DFT results

We ran HSE06 on ordered BaTe0.5Se0.25S0.25 (P2/m, No. 10) and found that its calculated least direct gap is 2.35 eV, its calculated band gap with spin-orbit coupling is 2.10 eV and its calculated least direct gap with spin-orbit coupling is 2.10 eV.

We ran r2SCAN + spin-orbit coupling on Li3O8Y3Zr (C222, No. 21) and found that its valence spin splitting is 0.00 meV and its conduction spin splitting is 0.00 meV.

We ran r²SCAN on AuMn (P4/mmm, No. 123) and found that its field gradient Vzz (Mn) is 0.21 ×10²¹ V/m², its field gradient's asymmetry (Mn) is 0.00, its quadrupole coupling size (Mn) is 1.65 MHz and its highest NQR line (Mn) is 0.495 MHz.

We ran r²SCAN on TbPtIn (P-62m) (remark: metallic, and in good metals electrons carry most of the heat) and found that its electronic thermal conductivity by Wiedemann Franz at 300 K is 15 W/(m K), its bulk over shear modulus is 3.19, its longitudinal sound speed is 3.62 km/s, its transverse sound speed is 1.70 km/s, its mean sound speed is 1.92 km/s, its Debye temperature is 204 K and its minimum lattice thermal conductivity is 0.50 W/(m K).